Calculated properties

calcium chloride CaCl$_{2}$ [Pa$\bar{3}$], (111) surface plane | DFT-r2SCAN | ionization energy: 7.93 eV
Al2WO6 [P42/mnm], (110) surface | DFT-r2SCAN | ionization energy: 7.77 eV
B-type Sc$_{2}$O$_{3}$ [C2/m], (20$\bar{1}$) surface plane | DFT-r2SCAN | ionization energy: 7.24 eV
ilmenite MgSnO$_{3}$, (0001) surface plane | DFT-r2SCAN | ionization energy: 6.21 eV